Within MACE-MPA-0 (machine-learned potential), Sr2Ru3O8 [C2/m] is found to have a volume of 14.1 Å³ per atom.
Within DFT-HSE06, the (010) facet of ordered Mg0.25Cd0.75S0.5Te0.5 [Cm] (slab thickness = 8.7 Å) is found to have a mean distance to the nearest neighbour of 2.543 Å, a distance between the film's outermost nuclei of 7.431 Å and a shortest distance between two atoms of 2.381 Å.
ordered BaZn2Si0.5Ge1.5O7 [Pm] was studied in DFT-HSE06, where its theoretical band gap equals 4.73 eV.
Within r2SCAN+SOC, a neutral In-on-Au antisite in Au2Cu3InSn6 [R-3] (24-atom cell) is found to have a density of states within about 0.4 eV of the Fermi level of 0.372 states/eV per atom.
Within MS-B86bl, a Sr atom occupying a Lu lattice site in Ba2LuWO6 [Fm-3m] (1-in-4 replacement) (remark: doubtful: it includes the strain energy of another functional's geometry) is found to have a substitution energy of 1.62 eV.
GeSi6C [R3m] was studied in DFT-r2SCAN, where its volume equals 18.1 Å³ per atom.
Within DFT-HSE06, neutral interstitial Sn in ScCuSnS3 [P2_1/m] (periodic cell with 36 atoms) (remark: doubtful: the cell, or its vacuum, may be too small for this result) is found to have a theoretical widest gap near the Fermi level of 0.604 eV and a theoretical gap between filled and empty levels of 0.604 eV.
K2PdCdHgCl8 [Cm] was studied in optB88-vdW (remark: doubtful: it includes the strain energy of another functional's geometry), where its energy of mixing from K2PdHg2Cl8 and K2PdCd2Cl8 in the C2/m structure equals 2.905 meV/atom.
Within optPBE-vdW, neutral interstitial B in Ga2AlB3As6 [Cm] (48-atom supercell, elemental reference states) (remark: doubtful: it includes the strain energy of another functional's geometry) is found to have a formation energy of 3.00 eV.
In9Ga2Sn [Pmmm] was studied in DFT-r2SCAN, where its lattice constant a equals 4.334 Å, its lattice constant b equals 4.976 Å and its lattice constant c equals 13.94 Å.
Fe4CoPdNi2 [I4mm] was studied in DFT-PBEsol, where its formation energy equals -0.01 eV per atom.
The (10-10) facet of MgPb3S2Se2 [R-3m] (slab thickness = 5.9 Å) was studied in DFT-PBEsol, where its electron affinity equals 4.11 eV.